First-principles data

crystal	symmetry	theory	electronic density of states near the Fermi level (within about 0.4 eV) [states/eV per atom]
trigonal Pd$_{2}$Y$_{3}$Zn	P-3m1	GGA-PBEsol	0.673